We ran r²SCAN on In(SeO₃)F in P-1, triclinic and found that its highest phonon frequency is 908 cm-1, its highest longitudinal phonon frequency at gamma is 907 cm-1, its mean phonon frequency is 333 cm-1, its Debye temperature of the mean phonon frequency is 638 K, its widest phonon gap is 40 cm-1 and its zero point energy is 61.9 meV/atom. We ran HSE06 + SOC on electrons in SiSeS in C2/m, monoclinic and found that its Seebeck coefficient at 300 K (doping 1e+18 per cm³) is -530 μV/K, its Seebeck coefficient at 300 K (doping 1e+19 per cm³) is -333 μV/K, its Seebeck coefficient at 300 K (doping 1e+20 per cm³) is -146 μV/K and its Seebeck coefficient at 300 K (doping 1e+21 per cm³) is -38 μV/K.